Simulation summary

crystal	symmetry	case	theory	remark	result	lab value
Cu segregant at the Ti-terminated Ru(0001)/TiN(111) coincidence interface	-	1.01 nm² of interface per solute atom, surface cell ratio 16:13, relative rotation 13.9°, residual TiN strain 0.3% / 0.3%	DFT-PBEsol	not checked against measurements; an idealized interface, with no sites tried inside the TiN	solute binding energy at the most stable site relative to a substitutional site in bulk Ru, negative if bound -0.67 eV	-
gas-phase dissociation SiH2(NMe2)⁻ → SiH(NMe2) + H⁻	-	-	ωB97M-V//ωB97X-D3(BJ)	not checked against measurements	ΔE_diss(0 K) 2.44 eV	-
organosilica glass (SiCOH) with Si:CH3 = 3:1 (model composition Si30C10O55H30)	-	reaction Si-O + HF → Si-F + H-O of one molecule with one Si-O bond, product of attack on a representative 1.62 Å Si–O bond, attacked Si initially coordinated by 4 O, leaving O by 2 Si at 132° to that bond	r²SCAN+rVV10	the glass is a bond-switching model	Bader effective charge of the Si being attacked 3.28 e; partial charge (Bader) on the leaving O -1.47 e; Bader charge of the molecule-derived F -0.84 e; q_Bader(transferred H) 0.67 e	-
gas-phase reaction Ag(dmap) → Ag + dmap	-	dmap: 1-dimethylamino-2-propoxo	r²SCAN-D4//PBE0-D3(BJ)	not checked against measurements	bond strength as the dissociation enthalpy at T = 298 K 186.4 kJ mol⁻¹	-
pristine MgO (100) facet	-	C atom (in C3H9Si; bonded to 3 H and Si; one of 3 alike) of the adsorbed product of the step SiMe3(NMe2) → SiMe3* + NMe2*, 0.71 nm⁻² coverage	PBEsol ΔSCF on r²SCAN+rVV10 geometries	its lab check passed, but had no case like this; the product may have lower forms	carbon 1s ionisation energy referred to the adsorbate-free surface's vacuum level after calibration against a single measured line 288.48 eV	-
gaseous Sb(SH)⁺	-	doublet, cation of: (sulfanyl)antimony	ωB97X-D3(BJ)	-	ZPVE 0.239 eV	-
*NBN → *BN + *N over Ru(0001)	-	-	RPBE//rev-vdW-DF2	not checked against measurements	reaction energy relative to isolated adsorbed species, without coadsorbate interactions -0.42 eV	-
a vacancy of Pb paired with a vacancy of O at the head-to-tail 90° domain wall on (101) in tetragonal PbTiO3	-	charge 0, defect at (0, 0, 0) and (-0.5, 0, -0.5) of the non-polar parent's cell, one defect per 89 Å² of wall	LDA on r²SCAN+rVV10 geometries	not checked against measurements	defect–domain-wall binding energy (positive = attractive) 0.270 eV; abs(ΔE) between the two domains 0.011 eV	-
product-side complex along the gas-phase abstraction path from TiCl4 + SiH3 to TiCl3 + SiH3Cl	-	doublet state	ωB97M-V//ωB97X-D3(BJ)	not checked against measurements	H(298 K) − ΣH(free reactants, 298 K) -158.6 kJ mol⁻¹	-
isolated neutral Mg–W diatomic system	-	ΔE = E_pair − ΣE_atom, lowest electronic state identified	scalar-relativistic PBE0	not checked against measurements; lacks spin-orbit coupling, which matters here	interaction energy ΔE_int at 0.9 Å 165.0 eV; interaction energy ΔE_int at 1 Å 108.7 eV; interaction energy ΔE_int at 1.1 Å 72.31 eV; interaction energy ΔE_int at 1.2 Å 47.70 eV; interaction energy ΔE_int at 1.3 Å 31.81 eV; interaction energy ΔE_int at 1.4 Å 21.74 eV	-
B2 IrAl	Pm-3m	-	RPBE	-	a-axis length 3.0313 angstrom	a = 2.977 Å (B2)
interstitial H near the interface of orthorhombic Hf0.5Zr0.5O2(100) on amorphous SiO2	-	2.7 Å into the amorphous SiO2 from interface 2, bonded to 1 O at charge +1, bonded to 1 Si + 1 Zr at charge -1	DFT-HSE06	one site in one model; its depth differs with its charge; this method missed its lab check	spacing of the (q/q−1) and (q+1/q) charge transition levels, U_eff = ε(q/q−1) − ε(q+1/q), at q = 0 -4.19 eV	-
diamond cubic Si	Fd-3m	Sn on Si's site next to interstitial N, charge 0, spin 1/2, about Cs symmetry, nucleus: Si with 1 N at 1.73 Å and 3 Si at 2.29 to 2.65 Å, with the most spin	PBEsol on HSE06 geometries	sensitive to the k-mesh; the isotropic part lacks core polarization	isotropic hyperfine constant a(²⁹Si) -113 MHz; axial component b of the ²⁹Si hyperfine tensor (A∥ = a + 2b) -27.5 MHz	-
surface reaction Al(CH3)3* + TiBr4* → Al(CH3)3Br* + TiBr3* on the Al-terminated γ-TiAl(110) surface	-	-	optB88-vdW//rev-vdW-DF2	the same calculation in rev-vdW-DF2 missed its lab check; the path may rise further; a much lower path may exist; only an estimate, as no saddle converged	E_TS − E_IS, with the reactants adsorbed separately as the initial state 2.45 eV	-
GaN	P63mc	ordered alloy with Sc on 1 of 6 Ga sites, wurtzite structure, neutral Ga5ScN6 cell of symmetry P31m, in tension along [0001], other stresses relaxed	DFT-r2SCAN	-	true stress at 13.9% tensile strain 29.8 GPa; true stress at 14.5% tensile strain 29.7 GPa; true stress at 15% tensile strain 29.3 GPa; true stress at 15.3% tensile strain 29.2 GPa; true stress at 15.6% tensile strain 28.8 GPa; true stress at 16.2% tensile strain 25.7 GPa	-
β-Si3N4 (0001) surface with NH2 and NH densities of 6.0 and 6.0 nm⁻², respectively	-	reaction N-ZrCl3* + NH3 → N-ZrCl2(NH2)* + HCl (co-reactant's ligand exchange; following N-H* + ZrCl4 → N-ZrCl3* + HCl; the grafted Zr is bonded to one N and three NH2 of the surface), surface cell area 1.50 nm²	RPBE//r²SCAN+rVV10	r2SCAN+rVV10 missed its lab check on barriers; the saddle may be that of another motion	activation barrier relative to the adsorbed state 1.33 eV; apparent activation energy (TS relative to the separated reactants) 1.13 eV; reverse activation energy from an intermediate 1.19 eV; energetic span δE, max(E_j − E_i) with state j after state i, desorption included 1.52 eV	-